Calculated properties

Q: What does r2SCAN give for Ca2SiS4 in Ama2?
A: The elastic stiffness constant C44 is 22.7 GPa, the elastic stiffness constant C55 is 19.0 GPa and the elastic stiffness constant C66 is 18.8 GPa.

Task: estimate the r2SCAN result for orthorhombic Sc4Hf2Zr in No. 71.
Answer: elastic stiffness constant C44 40.0 GPa, elastic stiffness constant C55 31.7 GPa and elastic stiffness constant C66 44.4 GPa